Si in Fd-3m, ordered Ge-for-Si substitution (1 per 16 Si sites), neutral Si15Ge supercell, space group F-43m, (111)[11-2] shear, all other stress components relaxed by r2SCAN → volume change (at 35% shear strain) -4.5 %, volume change (at 38.5% shear strain) -5.5 %, volume change (at 42% shear strain) -6.4 %, volume change (at 45.5% shear strain) -7.7 %
Mo in Im-3m, tensile loading in the [110] direction, uniaxial stress state by r2SCAN → volume change (at 15% tensile strain) 7.1 %, volume change (at 17.5% tensile strain) 8.7 %, volume change (at 20% tensile strain) 10.2 %
CoSi2 in Fm-3m, fluorite, under uniaxial compressive stress in the [100] direction by r2SCAN → volume change (at 0.8% compressive strain) -0.2 %, volume change (at 2% compressive strain) -0.5 %, volume change (at 4% compressive strain) -1.0 %, volume change (at 6% compressive strain) -1.6 %, volume change (at 8% compressive strain) -2.2 %, volume change (at 10% compressive strain) -2.9 %
HfO2 in P21/c, baddeleyite structure, axes a < b < c, β = 100°, in uniaxial strain normal to (010), lateral lattice held by r2SCAN → volume change (at 1.2% tensile strain) 1.2 %, volume change (at 3% tensile strain) 3.0 %, volume change (at 6% tensile strain) 6.0 %, volume change (at 7.5% tensile strain) 7.5 %, volume change (at 8.5% tensile strain) 8.5 %, volume change (at 9% tensile strain) 9.0 %
GaN in P63mc, WZ, [2-1-10] compression, other σij = 0 by r2SCAN (remark: past the first instability in r2SCAN) → volume change (at 16% compressive strain) -10.0 %, volume change (at 18% compressive strain) -11.5 %, volume change (at 20% compressive strain) -13.1 %, volume change (at 22% compressive strain) -14.6 %, volume change (at 24% compressive strain) -16.1 %, volume change (at 26% compressive strain) -17.4 %
Ir in Fm-3m, in biaxial tension in (100), equal strains in the plane, free along its normal by r2SCAN (remark: past the first instability in r2SCAN) → volume change (at 14% biaxial strain) 9.9 %
RuAl in Pm-3m, tensile loading in the [100] direction, uniaxial stress state by r2SCAN → volume change (at 15% tensile strain) 6.0 %, volume change (at 16.4% tensile strain) 6.5 %, volume change (at 17.5% tensile strain) 6.6 %, volume change (at 18.1% tensile strain) 6.7 %, volume change (at 18.8% tensile strain) 6.6 %, volume change (at 20% tensile strain) 6.6 %
Cu in Fm-3m, compression ∥ [100], all other σij = 0 by r2SCAN → volume change (at 0.8% compressive strain) -0.1 %, volume change (at 2% compressive strain) -0.3 %, volume change (at 4% compressive strain) -0.4 %, volume change (at 6% compressive strain) -0.5 %, volume change (at 7% compressive strain) -0.5 %, volume change (at 7.5% compressive strain) -0.5 %
Pd in Fm-3m, fully relaxed (111)[1-10] shear deformation by r2SCAN (remark: a lower, probably false magnetic state was set aside) → volume change (at 14% shear strain) 0.4 %, volume change (at 15.8% shear strain) 0.5 %, volume change (at 16.6% shear strain) 0.5 %, volume change (at 17.5% shear strain) 0.5 %, volume change (at 19.2% shear strain) 0.6 %, volume change (at 21% shear strain) 0.7 %
TaN in P-6m2, WC-type crystal, [2-1-10] shear loading on (0001), cell otherwise free to relax by r2SCAN (remark: past the first instability in r2SCAN) → volume change (at 17.5% shear strain) 2.4 %, volume change (at 21% shear strain) 3.4 %, volume change (at 24.5% shear strain) 4.3 %, volume change (at 28% shear strain) 5.4 %, volume change (at 31.5% shear strain) 6.5 %
AlN in P63mc, wurtzite-type, stretched along [0001] with transverse and shear stresses relaxed to zero by r2SCAN → volume change (at 1% tensile strain) 0.6 %, volume change (at 2.5% tensile strain) 1.6 %, volume change (at 5% tensile strain) 3.4 %, volume change (at 7.5% tensile strain) 5.3 %, volume change (at 10% tensile strain) 7.4 %, volume change (at 12.5% tensile strain) 9.6 %
LiTaO3 in R3c, LiNbO3-type structure, in shear on (11-20) along [1-100], other stresses relaxed by r2SCAN → volume change (at 1.4% shear strain) 0.0 %, volume change (at 3.5% shear strain) 0.0 %, volume change (at 7% shear strain) 0.2 %, volume change (at 10.5% shear strain) 0.4 %, volume change (at 14% shear strain) 0.9 %